First-principles data

| Crystal | Space group | Case | Functional | Remark | Result |
|---|---|---|---|---|---|
| clean Co(0001) | - | reaction CoCp2 → Co(C5H5)* + C5H5* (CoCp2 = bis(cyclopentadienyl)cobalt) at a full inhibitor layer of aniline (bound by aniline → C6H6N* + ½ H2; 2.0 per nm²), surface cell area 1.47 nm², p = 10 Pa | transition-state theory on rev-vdW-DF2//r2SCAN+rVV10 | not checked against measurements; a surface atom is drawn up, over an unknown barrier; an upper limit; from a constrained structure, not a true saddle; its electronic state is in doubt; the final products' energy is unknown; the true top may be higher; with estimated vibrations | base-10 logarithm of the per-site net rate in s⁻¹ at 150 °C, assuming no competing reactions -28.3; base-10 logarithm of the per-site net rate in s⁻¹ at 250 °C, assuming no competing reactions -23.1; base-10 logarithm of the per-site net rate in s⁻¹ at 350 °C, assuming no competing reactions -19.6 |
| isolated Ta atom on H–Si(111) with one H bonded to every outermost Si atom | - | with any surface reaction taken into account | rev-vdW-DF2 | the same calculation in r2SCAN+rVV10 missed its lab check; it reacts with the surface, and a lower structure may well be missing | binding energy relative to the free atom (positive = bound) 4.72 eV |
| zinc-blende SiGe | F-43m | H migration by the interstitial mechanism, an ordered alloy, path: the lowest for long-range travel, charge -1 | PBEsol | not checked against measurements | lowest eigenvalue of the saddle-point elastic dipole tensor relative to the orientation-averaged ground state (positive for lattice expansion) -4.8 eV; intermediate principal value of the saddle-point elastic dipole tensor relative to the orientation-averaged ground state (positive = expansive) 2.7 eV; largest principal value of the saddle-point elastic dipole tensor relative to the orientationally averaged ground-state dipole tensor (positive for lattice expansion) 2.7 eV |
| amorphous InGaZnO4 | - | O atom (bonded to 2 In, 1 Ga and 1 Zn; 3.20 Å from the defect) at an O vacancy (charge 0; the missing O was bonded to 1 In, 1 Ga and 2 Zn; nearest metals Ga at 1.5 Å, Zn at 1.7 Å, In at 2.3 Å, Zn at 2.6 Å and Zn at 3.3 Å) | HSE06 on r2SCAN geometries | such values missed their lab check; a learned potential made the glass; the sign means little, as η is near 1 | oxygen-17 quadrupolar coupling C_Q 1.42 MHz |
| interstitially incorporated W in amorphous Ti₄₇N₃₃O₂₀ | - | seeded in the largest open-volume sites and relaxed, site-averaged | PBEsol on r2SCAN geometries | not checked against measurements; a learned potential made the glass | E_sol (ref. bulk W) 1.91 eV |
| HfO₂ in the polar orthorhombic Pca2_1 structure with Gd replacing 6.25% and Si replacing 3.12% of the cations, charge-balanced by vacancies on 1.56% of the O sites | - | unstressed, disorder represented by a single Hf₂₉Gd₂SiO₆₃ quasirandom cell | r2SCAN+rVV10 | - | average effective coordination number of Gd 6.7; average length of bonds to Gd 2.288 Å; average effective coordination number of Hf 6.6; average length of bonds to Hf 2.125 Å; average effective coordination number of Si 4.0; average length of bonds to Si 1.678 Å |
| a-Ta₂O₅ with an OH site density of 4.7 sites/nm² | - | reaction O-H* + Ru(tmm)(CO)3 → O-Ru(CO)3(tmm·H)* (Ru(tmm)(CO)3 = tricarbonyl(trimethylenemethane)ruthenium) at a full inhibitor layer of trimethoxy(propyl)silane (bound by Si(nPr)(OMe)3 + H* → SiC5H13O2* + CH4O; 1.6 per nm²), surface cell area 1.27 nm², p = 10 Pa | transition-state theory on rev-vdW-DF2//r2SCAN+rVV10 | not checked against measurements; a higher saddle may lie on the way; an unconfirmed saddle; one patch of a glass that a learned potential made; the product can fall back, so it assumes a further step that takes 1 s; the slab has a lower form; with estimated vibrations | base-10 logarithm of the per-site net rate in s⁻¹ at 150 °C, assuming no competing reactions -12.1; base-10 logarithm of the per-site net rate in s⁻¹ at 250 °C, assuming no competing reactions -11.4; base-10 logarithm of the per-site net rate in s⁻¹ at 350 °C, assuming no competing reactions -11.9 |
| β-silicon nitride | #176 | niobium atom occupying a silicon lattice site, N_defect = 1e20 cm^-3, charge state +1, free-carrier scattering omitted | PBEsol (partly with r2SCAN force constants) + T-matrix and Boltzmann transport | the same calculation in r2SCAN missed its lab check on dopants that give free carriers; the defect's scattering is probably a little low; may not be converged in the phonon mesh; this method makes the pure crystal's conductivity far too high | lattice thermal conductivity perpendicular to the c axis at 300 K 49.5 W/(m K); κ_L ∥ c at 300 K 93.2 W/(m K) |